Calculated properties

Crystal & Space group & Case & Method & Conduction-band effective mass [m₀] \\
\hline
scheelite SrWO4 & I41/a & -1.5% biaxial strain in the (001) plane & r2SCAN meta-GGA & 3.21 \\
AlGaSb₂ & Cm, #8 & - & vdW-DF-cx & 0.03 \\
AlAs₂Ga₂Sb & Cm, #8 & (001) plane strained biaxially by +1% & DFT-LDA & 0.04 \\
Al₂HfO₆Pb & P4/mmm, #123 & external pressure of 4 GPa & DFT (PBE) & 0.52 \\
SnSiO4 & Imm2 & at 7.5 GPa & r2SCAN meta-GGA & 0.56 \\
GeP₂Zn & I4̄2d, #122 & keeping the CdGeP₂ lattice & r2SCAN+rVV10 & 0.08 \\
Cd2TeS & P-4m2 & - & r2SCAN meta-GGA & 0.11 \\
AlGa₂InO₆ & R3, #146 & (0001) plane strained biaxially by +1.2% & revTPSS & 0.23 \\
NaNbO₆PbZr & F4̄3m, #216 & - & DFT (PBE) & 0.50 \\
Mo₂SSe₃ & P3m1, #156 & (0001) plane strained biaxially by +2% & PBE+D3(BJ) & 0.69 \\
AgK₅Se₃ & P6̄2m, #189 & - & PW91 & 0.27 \\
MoSeTe & P63mc & - & rev-vdW-DF2 & 0.53 \\